Calculations on K2TeI2Cl4 (I4/m) with r2SCAN+rVV10 shifted to the HSE06 gap yield a calculated absorption threshold measured from the band-gap energy of 0.40 eV, an E_onset (direct absorption, α = 10/μm) of 2.87 eV, an optical absorption coefficient for vertical transitions at a wavelength of 589 nm of 0.00 per μm and an ideal solar cell efficiency η (thickness L = 0.5 μm, direct absorption) of 5.4 %.
Calculations on AgCuF6 (#148) with r2SCAN shifted to the HSE06 gap yield a calculated absorption threshold measured from the band-gap energy of 0.57 eV, an E_onset (direct absorption, α = 10/μm) of 3.18 eV, an optical absorption coefficient for vertical transitions at a wavelength of 589 nm of 0.00 per μm and an ideal solar cell efficiency η (thickness L = 0.5 μm, direct absorption) of 2.7 %.
Calculations on Li3CePu2Se6 (C2/m) with r2SCAN shifted to the HSE06 gap yield a calculated absorption threshold measured from the band-gap energy of 0.03 eV, an E_onset (direct absorption, α = 10/μm) of 3.75 eV, an optical absorption coefficient for vertical transitions at a wavelength of 589 nm of 0.00 per μm and an ideal solar cell efficiency η (thickness L = 0.5 μm, direct absorption) of 6.2 %.
Calculations on Cs3TaTe2S2 (Fmm2) with r2SCAN+rVV10 shifted to the HSE06 gap yield a calculated absorption threshold measured from the band-gap energy of 0.01 eV, an E_onset (direct absorption, α = 10/μm) of 3.08 eV, an optical absorption coefficient for vertical transitions at a wavelength of 589 nm of 0.00 per μm and an ideal solar cell efficiency η (thickness L = 0.5 μm, direct absorption) of 8.1 %.
Calculations on BaCeTcN4 (P21/m) with r2SCAN shifted to the HSE06 gap yield a calculated absorption threshold measured from the band-gap energy of 0.11 eV, an E_onset (direct absorption, α = 10/μm) of 2.09 eV, an optical absorption coefficient for vertical transitions at a wavelength of 589 nm of 10 per μm and an ideal solar cell efficiency η (thickness L = 0.5 μm, direct absorption) of 22.2 %.
With r2SCAN shifted to the HSE06 gap, we obtain for Li2CaZrSe4 (P2/m) a calculated absorption threshold measured from the band-gap energy of 0.17 eV, an E_onset (direct absorption, α = 10/μm) of 2.76 eV, an optical absorption coefficient for vertical transitions at a wavelength of 589 nm of 2.9 per μm and an ideal solar cell efficiency η (thickness L = 0.5 μm, direct absorption) of 26.2 %.
With r2SCAN+rVV10 shifted to the HSE06 gap, we obtain for CsTiS2 (#40) a calculated absorption threshold measured from the band-gap energy of 0.51 eV, an E_onset (direct absorption, α = 10/μm) of 3.16 eV, an optical absorption coefficient for vertical transitions at a wavelength of 589 nm of 0.23 per μm and an ideal solar cell efficiency η (thickness L = 0.5 μm, direct absorption) of 11.9 %.
Calculations on Bi3PoCl7 (P3m1) with r2SCAN shifted to the HSE06 gap+SOC yield a calculated absorption threshold measured from the band-gap energy of 0.36 eV, an E_onset (direct absorption, α = 10/μm) of 2.04 eV, an optical absorption coefficient for vertical transitions at a wavelength of 589 nm of 16 per μm and an ideal solar cell efficiency η (thickness L = 0.5 μm, direct absorption) of 18.2 %.
Calculations on KAg2NbSe4 (Ama2) with r2SCAN+rVV10 shifted to the HSE06 gap yield a calculated absorption threshold measured from the band-gap energy of 0.19 eV, an E_onset (direct absorption, α = 10/μm) of 2.66 eV, an optical absorption coefficient for vertical transitions at a wavelength of 589 nm of 0.00 per μm and an ideal solar cell efficiency η (thickness L = 0.5 μm, direct absorption) of 14.6 %.
Calculations on Co3FeO8 (#9) with r2SCAN+U shifted to the HSE06 gap yield a calculated absorption threshold measured from the band-gap energy of 0.01 eV, an E_onset (direct absorption, α = 10/μm) of 1.12 eV, an optical absorption coefficient for vertical transitions at a wavelength of 589 nm of 27 per μm and an ideal solar cell efficiency η (thickness L = 0.5 μm, direct absorption) of 31.2 %.
With r2SCAN+U+rVV10 shifted to the HSE06 gap, we obtain for CsMn2SnCl8 (#147) a calculated absorption threshold measured from the band-gap energy of 1.25 eV, an E_onset (direct absorption, α = 10/μm) of 2.57 eV, an optical absorption coefficient for vertical transitions at a wavelength of 589 nm of 0.43 per μm and an ideal solar cell efficiency η (thickness L = 0.5 μm, direct absorption) of 6.2 %.
Calculations on K2CeSc2Se6 (#12) with r2SCAN+rVV10 shifted to the HSE06 gap yield a calculated absorption threshold measured from the band-gap energy of 0.41 eV, an E_onset (direct absorption, α = 10/μm) of 2.54 eV, an optical absorption coefficient for vertical transitions at a wavelength of 589 nm of 0.10 per μm and an ideal solar cell efficiency η (thickness L = 0.5 μm, direct absorption) of 13.8 %.
Calculations on LiAc2RuO6 (#12) with r2SCAN shifted to the HSE06 gap yield a calculated absorption threshold measured from the band-gap energy of 0.29 eV, an E_onset (direct absorption, α = 10/μm) of 3.07 eV, an optical absorption coefficient for vertical transitions at a wavelength of 589 nm of 0.00 per μm and an ideal solar cell efficiency η (thickness L = 0.5 μm, direct absorption) of 6.5 %.
Calculations on MnNbO4 (#12) with r2SCAN+U shifted to the HSE06 gap yield a calculated absorption threshold measured from the band-gap energy of 0.45 eV, an E_onset (direct absorption, α = 10/μm) of 2.55 eV, an optical absorption coefficient for vertical transitions at a wavelength of 589 nm of 0.00 per μm and an ideal solar cell efficiency η (thickness L = 0.5 μm, direct absorption) of 8.5 %.
With r2SCAN+U shifted to the HSE06 gap, we obtain for Tl2PbUBr8 (P-1) a calculated absorption threshold measured from the band-gap energy of 0.38 eV, an E_onset (direct absorption, α = 10/μm) of 4.65 eV, an optical absorption coefficient for vertical transitions at a wavelength of 589 nm of 0.00 per μm and an ideal solar cell efficiency η (thickness L = 0.5 μm, direct absorption) of 4.8 %.
With r2SCAN+rVV10 shifted to the HSE06 gap, we obtain for RbAuBr6 (#2) a calculated absorption threshold measured from the band-gap energy of 0.31 eV, an E_onset (direct absorption, α = 10/μm) of 2.74 eV, an optical absorption coefficient for vertical transitions at a wavelength of 589 nm of 0.00 per μm and an ideal solar cell efficiency η (thickness L = 0.5 μm, direct absorption) of 13.1 %.